Computed values

Formula	Space group	System	Method	Lowest optical phonon at the zone centre (negative if imaginary) [cm⁻¹]
BaNi2P2	I4/mmm	at 3 GPa	DFT-PBEsol	110.8